First-principles data

BaTiO3 perovskite containing 1 titanium vacancy and 2 oxygen vacancies per 8 formula units, lowest-energy configuration found, zero stress | HSE06 on r2SCAN+rVV10 geometries (remark: not checked against measurements) | energy relative to 0.875 perovskite BaTiO3 + 0.125 rock-salt BaO 224.1 meV per formula unit